Computed values

According to DFT (r2SCAN), SrAg2In3 in P6/mmm has a D_calc of 7.30 g/cm3, a formation energy ΔEcp relative to the most competing phases of 33 meV atom⁻¹, a cohesive energy (E_coh) of 2.77 eV per atom and a total density of states (TDOS) at EF of 0.30 per eV per atom.
At the DFT (r2SCAN) level, orthorhombic InMoO4 in Cmmm shows a bulk modulus B of 208 GPa.